Computed values

Crystal & Symmetry & Functional & Remark & Result \\
\hline
Zn2Ga2O5 & No. 160 & vdW-DF-cx & - & directional harmonic mean hole mass ⟨1/mh*⟩⁻¹ 1.221 m₀ \\
CsRbHgGeSe4 & No. 23 & WC & - & directional harmonic mean hole mass ⟨1/mh*⟩⁻¹ 0.576 m₀; enthalpy of mixing ΔH_mix from the I-42m end members Rb2HgGeSe4 and Cs2HgGeSe4 2.241 meV atom⁻¹ \\
KLiBeTe2 & No. 156 & r2SCAN & - & directional harmonic mean hole mass ⟨1/mh*⟩⁻¹ 0.518 m₀ \\
Ag2Al2Se2TeS & P1 & rev-vdW-DF2 & doubtful & directional harmonic mean hole mass ⟨1/mh*⟩⁻¹ 1.022 m₀ \\